First-principles data

Q: What does MACE-MPA-0 (machine-learned potential) give for a SiO2(110) slab in C2221 (13.0 Å thick film)?
A: The surface energy is 1.69 J/m².
In the lab, SiO2 (phase not stated) shows a mean surface energy of 0.287 J/m².

Task: estimate the PBE result for an Y2TeO6(10-11) slab in R-3 (9.8 Å thick film) (remark: doubtful: it includes the strain energy of another functional's geometry).
Answer: surface energy 0.72 J/m²

Q: What does LDA give for N on the O site (site 3 of 3) in SbPO5 in C2/c (substituted fraction x = 1/20)?
A: The net spin moment of the cell is 1 μB and the largest spin moment on one atom is 0.463 μB.

Task: estimate the rev-vdW-DF2 result for S substituting for Br in RuBr3 in P63/mcm (1 in 18).
Answer: substitution energy 0.37 eV

Task: estimate the r2SCAN result for As substituting for Sn in AuSn4 in C2/c (1 in 24) (remark: doubtful: this method may have relaxed the cell to another structure than the given one).
Answer: substitution energy 0.19 eV

Q: What does PBEsol give for a neutral Al-on-Pt antisite defect in PtInAl in F-43m (24-atom supercell)?
A: The density of states within about 0.4 eV of the Fermi level is 0.369 states/eV per atom.

Q: What does r2SCAN give for substitutional Sc (11-fold site) in ω-Ti (with 5.56% scandium)?
A: The lattice constant a is 4.590 Å, the lattice constant c is 2.847 Å, the mean distance from the doped site to its 11 nearest neighbours is 2.916 Å and the change in volume per atom is 1.656 %.

Q: What does r2SCAN give for the (010) surface of BaSrZn2O2S2 in Amm2 (3.9 Å film)?
A: The electron affinity is 2.09 eV.

Task: estimate the MACE-MPA-0+D3(BJ) (machine-learned potential) result for Na2BaMgN2O8 in P-3.
Answer: formation energy -1.42 eV per atom

Task: estimate the PET-OMat-S (machine-learned potential) result for the (111) surface of YPb3 in Pm-3m (14.1 Å film).
Answer: surface energy 0.34 J/m²

Task: estimate the PBE+D3(BJ) result for BiSb3Se2Te4 in Pm.
Answer: formation energy -0.19 eV per atom

Task: estimate the rSCAN result for a neutral S vacancy (next to 4 N, 2 S, 2 Se and 5 Ta) in Ta4N4SeS3 in I4mm (pure-element reservoirs, 24-atom supercell) (remark: doubtful: it includes the strain energy of another functional's geometry).
Answer: formation energy 1.18 eV

Q: What does MS2 give for a neutral Al vacancy (site 4 of 4) in Al4N3P in Pm (under +1.5% of biaxial strain in the (001) plane (on the ordered crystal's own axes), 32-atom cell)?
A: The net spin moment of the cell is 1 μB and the largest spin moment on one atom is 0.213 μB.

Q: What does PBEsol give for Li2Pt in P6/mmm?
A: The density of states within about 0.2 eV of the Fermi level is 0.234 states/eV per atom and the mean Fermi velocity is 8.033 10⁵ m/s.

Task: estimate the PBEsol result for the (001) surface of MgAg2 in Cmcm (7.1 Å film).
Answer: surface energy 0.93 J/m²

Task: estimate the r2SCAN result for rutile MoO2 in P42/mnm.
Answer: density of states within about 0.2 eV of the Fermi level 0.279 states/eV per atom